DFT results

NaGeBr3 (space group R3c) by GGA-PBEsol => electronic permittivity 4.99, lowest optical vibration at Γ 38 cm⁻¹, highest vibration at Γ, with the longitudinal shift 202 cm⁻¹, mean frequency of the polar vibrations 76 cm⁻¹
CsCl2F7 (space group C2/m) by HSE => electronic permittivity 1.99, lowest optical vibration at Γ -42 cm⁻¹, highest vibration at Γ, with the longitudinal shift 721 cm⁻¹
Na6As2S7 (space group R3) by r²SCAN => electronic permittivity 4.06, lowest optical vibration at Γ 63 cm⁻¹, highest vibration at Γ, with the longitudinal shift 442 cm⁻¹, mean frequency of the polar vibrations 99 cm⁻¹
LiVIrGa (space group F-43m) by r²SCAN => electronic permittivity 30.73
Au3TaTe4 (space group P-43m) by r²SCAN => electronic permittivity 9.66
CsY(SO3)2 (space group Pa-3) by r²SCAN => electronic permittivity 3.03, lowest optical vibration at Γ 41 cm⁻¹, highest vibration at Γ, with the longitudinal shift 1036 cm⁻¹
ilmenite-type NaMgCl3 by GGA-PBEsol => electronic permittivity 2.75, lowest optical vibration at Γ 90 cm⁻¹, highest vibration at Γ, with the longitudinal shift 360 cm⁻¹, mean frequency of the polar vibrations 160 cm⁻¹
tin(II) oxalate (SnC2O4) (space group C2/c) by r²SCAN => electronic permittivity 3.38
ZrSnS4 (space group P-3m1) by r²SCAN => electronic permittivity 7.41
hexagonal sodium antimonide by r²SCAN => electronic permittivity 7.09
sodium yttrium fluoride (NaYF4) (space group P4/mmm) by r²SCAN => electronic permittivity 2.17, lowest optical vibration 161 cm⁻¹, highest vibration at Γ, with the longitudinal shift 484 cm⁻¹, frequency of Na in step with its own copies 195 cm⁻¹
NiSbAs (space group Cc) by r²SCAN => electronic permittivity 26.80, lowest optical vibration at Γ 62 cm⁻¹, highest vibration at Γ, with the longitudinal shift 299 cm⁻¹
KBS2 (space group R-3c) by r²SCAN => electronic permittivity 3.45
TlNi2S3 (space group R-3m) by r²SCAN => electronic permittivity 16.84
Ba2SeCl2 (space group P-3m1) by r²SCAN => electronic permittivity 3.57
Na8HfMo6O24 (space group P21/c) by r²SCAN => electronic permittivity 2.93, lowest optical vibration at Γ 34 cm⁻¹, highest vibration at Γ, with the longitudinal shift 969 cm⁻¹
BeB2C2 (space group Pmc21) by r²SCAN => electronic permittivity 7.58, lowest optical vibration at Γ 143 cm⁻¹, highest vibration at Γ, with the longitudinal shift 1349 cm⁻¹
NaTe2O6 (space group P2) by r²SCAN => electronic permittivity 3.57, lowest optical vibration -45 cm⁻¹, highest vibration at Γ, with the longitudinal shift 776 cm⁻¹
Ba4Ti3GeO12 (space group R3m) by r²SCAN => electronic permittivity 5.31, lowest optical vibration at Γ 80 cm⁻¹, highest vibration at Γ, with the longitudinal shift 747 cm⁻¹, mean frequency of the polar vibrations 114 cm⁻¹
LiScS2 (space group P3m1) by r²SCAN => electronic permittivity 5.42, lowest optical vibration at Γ 166 cm⁻¹, highest vibration at Γ, with the longitudinal shift 489 cm⁻¹, lowest polar vibration 166 cm⁻¹, static birefringence 1.41
MoSe2 (space group P31m) by r²SCAN => electronic permittivity 18.14; vs experiment: MoSe2 (2H, P63/mmc): electronic permittivity = 17.1 (in the basal plane, infrared reflectivity)
NaBeAlN2 (space group P2/m) by r²SCAN => electronic permittivity 4.04, lowest optical vibration at Γ 132 cm⁻¹, highest vibration at Γ, with the longitudinal shift 1005 cm⁻¹, mean frequency of the polar vibrations 228 cm⁻¹
La2TaON3 (space group I4mm) by GGA-PBEsol => electronic permittivity 10.13, lowest optical vibration at Γ 49 cm⁻¹, highest vibration at Γ, with the longitudinal shift 763 cm⁻¹, largest principal Born charge of Ta 9.76 e, largest principal refractive index 3.35
Mg2SeS (space group P-4m2) by r²SCAN => electronic permittivity 4.01, lowest optical vibration at Γ 108 cm⁻¹, highest vibration at Γ, with the longitudinal shift 394 cm⁻¹
CsHfOF3 (space group Pmmm) by r²SCAN => electronic permittivity 2.61
NaSbSe2 (space group R-3m) by r²SCAN => electronic permittivity 10.64, lowest optical vibration at Γ 48 cm⁻¹, highest vibration at Γ, with the longitudinal shift 207 cm⁻¹, mean frequency of the polar vibrations 49 cm⁻¹
Sr3W2O9 (space group C2/c) by r²SCAN => electronic permittivity 4.35, lowest optical vibration at Γ -38 cm⁻¹, highest vibration at Γ, with the longitudinal shift 897 cm⁻¹
Cs3SrCl5 (space group Cm) by GGA-PBEsol => electronic permittivity 2.72, lowest optical vibration at Γ 34 cm⁻¹, highest vibration at Γ, with the longitudinal shift 204 cm⁻¹
zirconium nitride fluoride (ZrNF) (space group R-3m) by r²SCAN => electronic permittivity 5.46
SbTeBr (space group Pnma) by r²SCAN => electronic permittivity 9.43
Ra2ZnF6 (space group Fm-3m) by HSE => electronic permittivity 2.43, lowest optical vibration at Γ -58 cm⁻¹, highest vibration at Γ, with the longitudinal shift 454 cm⁻¹
KN3 (space group R-3m) by r²SCAN => electronic permittivity 2.53, lowest optical vibration at Γ 82 cm⁻¹, highest vibration at Γ, with the longitudinal shift 2182 cm⁻¹; vs experiment: KN3 (I4/mcm): electronic permittivity = 2.3